Computed values

formula & symmetry & case & functional & remark & result & experiment \\
\hline
AlInGa2N2As2 & Pmm2 & 2 + 2 superlattice & PBEsol & - & density of states within about 0.4 eV of the Fermi level 0.150 states/eV per atom & - \\
MoSeTe & - & isolated sheet, bilayer, 180° twist, Te on top of Mo & PBE+D3(BJ) & - & lattice constant a 3.389 Å; mean distance to the nearest neighbour 2.599 Å; height between the outermost atoms 10.11 Å; spacing of the two layers' centres 6.614 Å & - \\
MoSe$_{2}$ & - & isolated sheet, bilayer, 180° twist, Se above a hollow site & PBE+D2 & - & theoretical band gap 1.21 eV & - \\
hexagonal LaGe$_{2}$ & P6/mmm & - & LDA & - & energy of formation -0.70 eV per atom & - \\
GeC & - & isolated sheet, bilayer, 180° twist, C on top of Ge & LDA & - & ionization potential 4.79 eV & - \\
CuAu-ordered InGaP2 & P-4m2 & - & HSE06@PBE & - & theoretical band gap 1.77 eV & InGaP2 (phase not stated): band gap = 1.86 eV (lattice-matched to GaAs; varies with ordering) \\
monoclinic HfZrS$_{2}$Se$_{2}$ & Pm & - & PBE+D3(BJ) & - & mean distance from Se to its 3 nearest neighbours 2.679 Å & - \\
InS & - & isolated sheet, bilayer, 180° twist, S above a hollow site & HSE06@PBE & - & theoretical smallest direct gap 2.086 eV & - \\
HfZrTi2N2 & Pm & 1 + 1 superlattice & r2SCAN & - & theoretical band gap 0.00 eV & - \\
MoTe$_{2}$ & - & isolated sheet, 2L, parallel orientation, Te eclipsing Te & PBEsol & - & electron affinity 2.84 eV & - \\
CuI & - & isolated sheet, 2L, parallel orientation, I eclipsing I & PBE+D3(BJ) & - & lattice constant a 4.078 Å; mean distance to the nearest neighbour 2.592 Å; height between the outermost atoms 11.57 Å; spacing of the two layers' centres 7.710 Å & - \\
ZrTaGe2Si2 & P2 & 2 + 2 superlattice & PBE & - & density 7.976 g/cm³; mean distance to the nearest neighbour 2.651 Å; lattice constant a 5.071 Å; lattice constant b 8.700 Å; lattice constant c 5.132 Å; β of the conventional cell 119.4 ° & - \\
orthorhombic In$_{3}$GaAl$_{2}$Sb$_{3}$As$_{3}$ & Pmm2 & superlattice with a 1 + 1 repeat & WC & doubtful: it includes the strain energy of another functional's geometry & energy of formation -0.17 eV per atom & - \\
monoclinic BiSb & P2$_{1}$/m & superlattice with a 2 + 2 repeat & r2SCAN & - & volume 34.4 Å³ per atom & - \\
cubic NiTa$_{2}$ & Fm$\bar{3}$m & - & PBEsol & - & energy of formation 0.35 eV per atom & - \\
rutile NbO$_{2}$ & P4$_{2}$/mnm & - & LDA & - & density of states within about 0.4 eV of the Fermi level 0.466 states/eV per atom & - \\